Calculations on the loss of one H atom from adsorbed CH3CH2CH2 to the Al/Sc-terminated Al3Sc(111) surface, leaving CH3CHCH2* and H* with r2SCAN+rVV10//rev-vdW-DF2 (remark: the same calculation in rev-vdW-DF2 missed its lab check) yield an ETS − EIS, with the adsorbed reactant as initial state of 0.85 eV.

Calculations on Ba2Pd in Pnma, orthorhombic (r2SCAN structure, axes b < a < c) with PBEsol + Boltzmann transport with a constant mean free path (remark: the same calculation in r2SCAN missed its lab check; so anisotropic that a polycrystal's value can lie far from the mean) yield a Hall carrier density at 295 K from the absolute value of the average Hall coefficient of 0.975 ×10²² cm⁻³ and a Hall mobility μH at 295 K per nanometer of mean free path of 1.78 cm²/Vs.